Calculated properties

When thermal ALD of Ir on Ir(100) from Ir(C2H4)2Cp, then H2O (doses: 10 Pa for 2 s then 100 Pa for 10 s, with 5 s purges) is calculated with a mean-field microkinetic model on rev-vdW-DF2 (worse than guessing on published processes) (remark: this model missed its lab check; the model has no sink for the precursor's carbon, so any that stays limits growth; self-limited growth), the net Ir growth per cycle at 300 °C is 1.8 atoms/nm² and the net Ir growth per cycle at 400 °C is 1.6 atoms/nm².